Calculations on a 0°-aligned CdCl2-on-ZrSe2 heterobilayer shifting laterally from AbC AbC to AbC BcA registry (sites labeled bottom to top, uppercase for anions and lowercase for cations, strained to the same lattice parameter) with rev-vdW-DF2 (remark: not checked against measurements) yield a lattice constant of 3.790 Å, a change in the vacuum-to-vacuum electric potential difference, top minus bottom of -41.0 mV and a magnitude of ΔP_2D/2 on switching (out-of-plane dipole per unit area) of 0.181 pC/m. Calculations on MoSSe (S-Mo-Se upward) sliding atop MoSSe (Se-Mo-S upward) from AbA BcB to AbA CaC stacking (P_⊥ = 8 GPa, sites bottom → top, anions uppercase) with r²SCAN+rVV10 (remark: not checked against measurements) yield a lattice const. (fixed to the 1L value) of 3.236 Å, a magnitude of the electrostatic potential drop across a lone MoSSe layer on this lattice of 0.741 V, a change in the vacuum-to-vacuum electric potential difference, top minus bottom of 305.3 mV, a magnitude of ΔP_2D/2 on switching (out-of-plane dipole per unit area) of 1.351 pC/m, an energy barrier to lateral sliding of the layers of 57.64 meV per unit cell and a sliding energy barrier per unit area of 6.358 meV/Å².